clean Ta(110) surface, surface Ta atom (bonded to 10 Ta, and to O of the adsorbate; level with the adsorbate-free surface's top heavy atom; one of 3 alike) beside the adsorbed product of the step Ru(dmbd)(CO)3 → Ru(dmbd)(CO)2* + CO* (dmbd = 2,3-dimethylbutadiene), coverage 0.81 × 10¹⁴ cm⁻² by r²SCAN+rVV10 (remark: the product may have lower forms) => minimum Ta–Ta bond length 2.73 angstrom, largest bond length d(Ta–Ta) 3.37 angstrom, length of the Ta-O bond to the adsorbed species 2.20 angstrom